Computed values

CaAuSn (space group F-43m) was studied in DFT (r2SCAN), where its ρ_calc equals 7.57 g/cc, its energy above the convex hull of competing phases equals 85 meV atom⁻¹, its atomisation energy per atom equals 3.62 eV atom⁻¹ and its DOS at the Fermi level equals 0.69 per eV per atom.
Within r²SCAN with the gap of HSE06, with independent particles, AgCdAlTeSe2 (space group C2221) is found to have an optical constant k of the film at 248 nm of 1.46 and a film refractive index at 248 nm of 2.85.
Within r²SCAN+rVV10, NaSrHgBi (space group F-43m) is found to have a ρ_calc of 7.20 g/cc, an energy above the convex hull of competing phases of -5 meV atom⁻¹ and an atomisation energy per atom of 2.30 eV atom⁻¹.
monoclinic Ag2Ni4MnFePd2(PO4)6 (space group C2, No. 5) was studied in r²SCAN+U, where its elastic shear modulus equals 50 GPa and its elastic modulus equals 133 GPa.